{"compound": "Be2LiGe2", "space_group": "P4/nmm", "method": "r²SCAN+D3(BJ)", "remark": "doubtful: it includes the strain energy of another functional's geometry", "formation energy per atom [eV per atom]": 0.00}
{"compound": "InGaAl2N4", "space_group": "P-42m", "system": "+0.8% uniaxial strain along [001]", "method": "GGA-PBEsol", "a-axis length [Å]": 4.549, "lattice constant c [Å]": 4.583, "mass density [g/cm³]": 5.158, "mean nearest-neighbour (NN) spacing [Å]": 1.946, "shortest Al–X distance (X in the first shell) [Å]": 1.914, "longest Al–neighbour distance in the first coordination sphere [Å]": 1.914}
{"compound": "GeSi3", "space_group": "P-4m2", "system": "+1.2% isotropic strain within the (100) plane", "method": "GGA-PBE", "volume per atom [Å3/atom]": 21.7}
{"compound": "Ta2NaLaO7", "space_group": "I-4m2", "method": "HSE", "computed energy band gap [eV]": 3.82}